Calculated properties

Compound & Symmetry & Case & Theory & Remark & Result \\
\hline
amorphous In-Zn-O with In:Zn = 1:3 & - & In atom (with a share of the trapped electrons; neighbours O at 2.10, 2.13, 2.26, 2.36 and 2.36 Å; nearest metal Zn at 3.00 Å; 2.18 Å from the defect) at an O vacancy (charge 0; the missing O was bonded to 2 In and 2 Zn; nearest metals Zn at 1.8 Å, In at 2.2 Å, In at 2.2 Å, Zn at 2.4 Å and Zn at 3.1 Å) & r²SCAN ΔSCF & not checked against measurements; a learned potential made the glass; it may ionize in a larger cell & In 3d core-level binding energy shift relative to the In average in the defect-free film 0.08 eV \\
SrZrO₃ (perovskite, 8 f.u. cell, 4 Sn in place of Zr) & - & single quasirandom supercell with P1̄ symmetry at zero stress & r²SCAN+rVV10 & not checked against measurements & computed bandgap 4.01 eV \\
dried amorphous SiO2, with strained, exposed Si and 1.4 free OH per nm² & - & reaction O-H* + InMe3 → O-InMe2* + CH4 (first ligand exchange), 1.45 nm² cell & HSE06-D3(BJ)//r²SCAN+rVV10 & one patch of a glass that a learned potential made & slab LUMO energy relative to vacuum after the reaction step (any gaseous product removed) -1.96 eV \\
bare tetragonal SrTiO3(001), TiO2-ended & - & ordered monolayer of the phosphonic acid C6H7O3P (R-PO(OH)2 → RPO3H* + H*, R = phenyl, H* on a surface anion) & BEEF-vdW on rev-vdW-DF2 geometries & not checked against measurements; a small difference, which magnifies errors; at one density or more, not every molecule is bonded to the surface; at one density or more, protons moved, so the layer isn't quite the equation's product & ΔE per added molecule (3.30 → 4.95 molecules/nm², ΔE < 0 favorable) -0.3 eV \\
orthorhombic rhodium monosilicide (RhSi) & Pnma & one Br atom captured by the Rh monovacancy, Br coordinated by 6 Si and 1 Rh & DFT-r2SCAN & not checked against measurements; the lowest interstitial has a host atom off its site, which may take a high barrier to reach; the small cell strains the interstitial, raising its energy & E_b of interstitial Br to the vacancy (no ZPE, E_b > 0 for attraction) 3.38 eV; interstitial Br–vacancy binding energy including zero-point energy (positive = attractive) 3.37 eV \\
amorphous In-Ga-O with In:Ga = 3:1 & - & metal with a share of the trapped electrons at an O vacancy (charge 0) & LAK ΔSCF on r²SCAN geometries & not checked against measurements; a learned potential made the glass; most sites may ionize in a larger cell; some sites aren't minima in HSE06; some sites include a lasting rearrangement of the glass & In 3d core-level shift (CLS) averaged over 36 In sites and referenced to the mean In binding energy in the defect-free film -0.35 eV; In 3d CLS (min. of 36 In sites, site BE minus average In BE in the defect-free film) -0.72 eV; In 3d core-level binding energy shift relative to the In average in the defect-free film (maximum over 36 sites where the atom is In) 0.17 eV; In 3d ΔBE spread (1σ over the 36 selected sites that are In) 0.20 eV; average In 3d binding energy shift of the 5 In atoms coordinated by 3 O, with respect to the In average in the defect-free film -0.30 eV; average In 3d binding energy shift of the 17 In atoms coordinated by 4 O, with respect to the In average in the defect-free film -0.38 eV \\
MnCl₂ (101̄4) & - & reaction Mn(NMe3)* + NMe3(g) → Mn(NMe3)2* at a top Mn atom (originally bonded to 5 Cl), surface unit cell of 1.58 nm² & rev-vdW-DF2//r²SCAN+rVV10 & not checked against measurements; a state may be metastable & ligand-uptake reaction energy -0.37 eV \\
reaction Al(N(CH3)2)2(CH3O)* → Al(N(CH3)2)(CH3O)* + N(CH3)2* on Al-terminated D023-ZrAl3(110) & - & - & rev-vdW-DF2 & this method puts whole depositions too far uphill & Δ_rE for separately adsorbed species 0.02 eV \\
V_As near the interface of Al₂O₃ with cation-terminated In₀.₅Ga₀.₅As(001) & - & 7.9 Å deep in In₀.₅Ga₀.₅As, measured from interface 1 (upper cation-terminated (001) face of In₀.₅Ga₀.₅As against Al₂O₃), 2 Ga + 2 In neighbours & DFT-r2SCAN & one site in one model; one charge is only metastable; the defect moves or rebonds away from this site; not converged with the cell's size; the same calculation in HSE06 missed its lab check & (-1/-3) charge transition level above the VBM of In₀.₅Ga₀.₅As 0.82 eV; (-2/-3) charge transition level above the VBM of In₀.₅Ga₀.₅As 0.79 eV \\
gas-phase e⁻ + SiCl₃(hmds) → [SiCl₃]⁺ + hmds + 2 e⁻ (dissociative electron-impact ionization) & - & hmds: bis(trimethylsilyl)amido & PBE0-D3(BJ)//ωB97X-D3(BJ) & not checked against measurements & 0 K thermochemical threshold energy 12.59 eV \\
β-Si₃N₄(0001) with 6.0 NH₂/nm² and 6.0 NH/nm² & - & band of the scissor of NH2 bonded to Si (5 modes per cell) at the reacting site before the step Ru(dmbd)(CO)3 → Ru(dmbd)(CO)2* + CO (dmbd = 2,3-dimethylbutadiene), 1.5 nm² supercell & r²SCAN+rVV10 & such values missed their lab check in r2SCAN+rVV10 & mean harmonic wavenumber weighted by IR intensity 1532 1/cm; harmonic frequency ω of the deuterated analog (D for H) 1151 1/cm \\
bare β-Ga2O3(010) & - & surface Ga atom (bonded to 3 O, and to Cl of the adsorbate; 0.1 Å below the adsorbate-free surface's top heavy atom; one of 4 alike) beside reacted Si2Cl6 (split into Cl4Si2 (on O) and 2 × Cl (on Ga)), coverage 0.73 per nm² & PBEsol ΔSCF on r²SCAN+rVV10 geometries & its lab check passed, but had no case like this; the surface is metastable, as it has a lower form; its calibration, in a metal, may not carry over; other products may be lower & Ga 2p3/2 core-level binding energy (CLBE, from the surface's pre-adsorption vacuum level, aligned to one measured peak) 1123.23 eV \\
bare RuO₂(110) surface & - & ordered monolayer of the phosphonic acid C12H27O3P (R-PO(OH)2 → RPO3H* + H*, R = dodecyl, H* on a surface anion), packing density 2.55 molecules/nm², 1 per supercell & rev-vdW-DF2 & this kind of calculation missed its lab check; r2SCAN+rVV10's magnetism here may be an artefact; without spin, though the layer may be magnetic & SAM thickness (uncoated surface's top atom to molecules' top atom, H atoms excluded) 9.0 Å \\
6-cation-layer rutile (P42/mnm) GeO₂(101) slab in vacuum & - & equilibrium in-plane lattice, per-area values based on the as-cut area, adsorbate-free & r²SCAN+rVV10 & not checked against measurements & surface energy σ (mean of both faces) 2.03 J m⁻²; formation energy from the bulk rutile polymorph (P42/mnm) 489.3 meV per cation; magnitude of the vacuum-level offset between the two faces 0.00 eV \\
hydroxyl-terminated hexagonal La₂O₃(0001) with a surface OH density of 10.0 nm⁻² & - & F atom (bonded to Mo, and to 2 La of the surface) of intact adsorbed MoF6, coverage 0.83 × 10¹⁴ cm⁻² & r²SCAN ΔSCF on r²SCAN+rVV10 geometries & its lab check passed, but had no case like this; one of several forms of this termination; the surface is metastable, as it has a lower form; a bond of the surface opens; a little less sure, as it converged slowly & F 1s core-level binding energy (CLBE, from the surface's pre-adsorption vacuum level, aligned to one measured peak) 688.19 eV \\
magnesium monoxide (MgO) & - & substitutional Li impurity at the Mg site next to a substitutional N impurity at the O site (Li_Mg–N_O), charge +1, spin 1/2, about C1 symmetry, nucleus: Mg with 5 O at 2.04 to 2.12 Å and 1 N at 2.32 Å, 2.32 Å from the atom with the most spin, mean of 2 alike & PBEsol on HSE06 geometries & this charge is never the stable one & C_Q(²⁵Mg) 5.43 MHz; net unpaired spin inside the atomic Voronoi polyhedron 0.025 electrons \\
an extra F atom in amorphous Ta36Si14N50 & - & in one cell, at the highest saddle of the easiest endless path, with nearby atoms Si 2.05, Ta 2.23, Ta 2.23, N 2.27, Ta 2.57 Å away, without zero-point energy & DFT-r2SCAN & not checked against measurements; a cell of the glass isn't fully settled; the settled glass's own saddles weren't calculated, which makes the barrier unsure; a most stable site has a host atom moved to another place, and a lower one may have been missed; for H in metallic glasses such barriers are mostly above the measured ones; a learned potential made the glass & energy barrier to diffusion E_diff 2.61 eV \\
bare Mo(110) & - & band of the rock of CH3 bonded to Si (mixed with the rock of CH3 bonded to Mo and Si; the lower in wavenumber of 2 such; one mode per cell) at the reacting site before the step Cl* + SiMe3* → SiMe3Cl (earlier: SiMe3Cl dissociates at its bond to Cl), 1.1 nm² cell & rev-vdW-DF2 & such values missed their lab check in r2SCAN+rVV10 & harmonic wavenumber 710 1/cm \\
cubic wolfram (W) & Pm3̄n & substitutional Re (Re_W), lowest-energy inequivalent site & PBEsol on r²SCAN geometries & not checked against measurements & dissolution energy of Re, referenced to bulk Re -0.25 eV \\
reaction Al(acac)(CH3)2* → Al(acac)(CH3)* + CH3* on Al/Ru-terminated RuAl(110) & - & acac: acetylacetonate & optB88-vdW//rev-vdW-DF2 & the same calculation in rev-vdW-DF2 missed its lab check & activation energy from the adsorbed reactant 0.05 eV; transition-state energy relative to the gas-phase reactant -2.23 eV \\
transition state of the gas-phase ligand exchange Ni(CH2CHCH2)Cp + Al(C2H5)3 → Ni(C2H5)Cp + Al(CH2CHCH2)(C2H5)2 & - & singlet pathway, elementary step 1 of 2 & ωB97X-D3(BJ) & spin-contaminated & absolute frequency of the imaginary mode 140 1/cm; r(Ni–Al) for the extra bond linking the two reactants 2.59 Å; bond order (Mayer) of the additional Ni···Al bonding interaction between the reactants 0.20; sum of Hirshfeld charges on the atoms of the first reactant 0.21 e; magnitude of the fragment spin population of reactant 1 0.06 \\
decomposition of MoI₄* to MoI₃* + I* over silicon-terminated tetragonal MoSi₂(112) with preadsorbed chlorine (8.1 atoms/nm²) & - & 1.24 nm² surface supercell & harmonic transition-state theory on RPBE//rev-vdW-DF2 & the layer has a lower arrangement that the search missed; the surface itself rearranges; the layer rearranges into a higher form than its reference, and a lower one may exist; may include a further rebuilding of the surface; no saddle, and the path may rise further; may be too fast, as any rise to the separated fragments isn't counted & log10 of the reactive sticking coefficient at 300 °C, neglecting site blocking by the layer -36.2 \\
Al interface diffusion at the Cu(111) ∥ Ti(0001) CSL interface & - & 4:3 lattice match, 30° rotation, strains of -0.6% and -0.6% in Ti & DFT-r2SCAN & this method missed its lab check; an idealized interface; may depend on the cell's width & E_m of the Al interstitial/interstitialcy along [1̄01] 1.07 eV; E_m of the Al interstitial/interstitialcy along [12̄1] 1.07 eV \\
hydroxylated m-HfO₂(1̄11) with 2.3 terminal and 2.3 bridging OH groups per nm² & - & band of the O-H stretch of hydrogen-bonded OH bonded to three Hf (one mode per cell) at the reacting site after the step O-H* + O-MoO2Cl* → (O)2MoO2* + HCl (earlier: MoO2Cl2 binds at O-H and loses Cl as HCl), 1.3 nm² supercell & r²SCAN+rVV10 & such values missed their lab check in r2SCAN+rVV10; other bonds also changed, which the equation doesn't show; the product may have lower forms & harmonic wavenumber 3619 1/cm; harmonic frequency ω of the deuterated analog (D for H) 2634 1/cm \\
hydroxylated wurtzite ZnO(10-10), with 3.0 terminal OH, 3.0 bridging OH and 3.0 H2O per nm² & - & Mo atom (in F6Mo; bonded to 6 F, and to O of the surface) of reacted MoF6 (turned into F6MoO (with O from the slab, on Zn)), coverage 0.75 per nm² & r²SCAN ΔSCF on r²SCAN+rVV10 geometries & not checked against measurements; other products may be lower; less sure, as electrons probably drifted into a level that the hole pulls down; less sure for a transition metal in a compound & Mo 3d5/2 chemical shift referenced to the molybdenum atom bonded to 6 F in the free MoF₆ molecule -5.15 eV; core-hole screening part of the Mo 3d5/2 CLS relative to Mo coordinated to 6 F in an isolated MoF₆ molecule -1.96 eV \\
an O vacancy with added S near the interface of amorphous SiO2 on amorphous InGaZnO4 (model 2) & - & 0.4 Å into the amorphous SiO2 from interface 1 & DFT-r2SCAN & one site in one model; a metastable level in HSE06; the defect moves or rebonds away from this site; includes a wider rearrangement of the stack; the same calculation in HSE06 missed its lab check & (+2/+1) charge transition level above the VBM of amorphous InGaZnO₄ 0.41 eV \\
Ge dangling bond back-bonded to two Ge and one O near the Al₂O₃/Ge(001) interface & - & 0.9 Å into the Ge from interface 1, the upper (001) face of Ge against Al2O3, total charge 0, reaction: Ge• + HF → Ge-F + H & DFT-HSE06 & one path at one site in one model; the released atom ends up bonded, not free; the products have a lower arrangement; not checked against measurements & reverse activation energy 1.09 eV \\
substitutional H at the Si site 3.8 Å below the Co/Si-terminated CoSi₂(110) surface & - & - & r²SCAN+rVV10 on rescaled rev-vdW-DF2 geometries & the same calculation in rev-vdW-DF2 missed its lab check on pure metals & E_f(H_Si) with μ_H = ½ E(H₂, g) and μ_Si from bulk Si 2.20 eV \\
amorphous InGaZnO₄ surface carrying 6.9 × 10¹⁴ OH/cm² & - & band of the antisymmetric C-H stretch of CH2 bonded to C and O (3 modes per cell) at the reacting site after the step O-H* + Si(OEt)4 → O-Si(OEt)3* + EtOH, 1.2 nm² supercell & DFT-PBEsol & not checked against measurements; one small patch, and a learned potential made the glass; the product may have lower forms; rough, from few k-points & IR intensity per cell summed over both in-plane directions 31 km/mol \\
amorphous In-Zn-O with In:Zn = 5:1 & - & O atom (neighbours In at 2.10 Å (which has 6 O), In at 2.15 Å (5 O), In at 2.15 Å (6 O), In at 2.34 Å (6 O)), non-defective cell, melt-quench realization 4, spectrum broadened by 1 eV, photon energies calibrated using the experimental ZnO peak & LAK with a full core hole on r²SCAN geometries & such values missed their lab check; a learned potential made the glass & O K-edge onset energy (σ = 0.25 Mb) 531.87 eV; absorption-weighted mean photon energy ⟨E⟩ at the O K edge from 528 to 548 eV 538.19 eV; O K-edge XANES peak energy (peak 1 of 3) 534.3 eV; O K-edge NEXAFS peak energy (2nd peak out of 3) 538.6 eV; energy of the 3rd of 3 absorption maxima at the oxygen K edge 540.4 eV \\
H interstitial in 3:1:2 (In:W:Zn) amorphous In-W-Zn oxide & - & charge state -1, H bonded to two In atoms (1.73 and 2.43 Å), closest O 2.47 Å away from H & DFT-r2SCAN & a learned potential made the glass; this method's wavenumbers just missed their lab check & largest harmonic wavenumber of the hydrogen vibrations 1801 1/cm; H Bader charge -0.39 e \\
the reaction AlH2(Cp)* → AlH2* + (Cp)* on Al-terminated Ni2Al3(10-11) & - & - & optB88-vdW//rev-vdW-DF2 & the same calculation in rev-vdW-DF2 missed its lab check; an adsorbate's ring lies on the surface, and has nearly left its metal; an earlier saddle may be higher; no saddle was found on the path & barrier along the proposed path, relative to the adsorbed reactant 0.25 eV \\